DFT results

Crystal & System & Theory & Remark & σ$_{peak}$ (O K-edge absorption, 1st of 2 peaks) [Mb] & O K-edge absorption cross section at the 2nd of 2 peaks [Mb] \\
\hline
amorphous InGaZnO4 (cooled at 270 K/ps) & O atom (neighbours Ga at 1.88 Å (which has 4 O), Ga at 2.04 Å (5 O), In at 2.22 Å (6 O), In at 2.49 Å (5 O)), defect-free, quenched sample 5, rearranged to a lower form, 1 eV broadening, energy scale calibrated to ZnO's measured peak & r2SCAN with a full core hole & not checked against measurements; a learned potential made the glass & 1.16 & 0.79 \\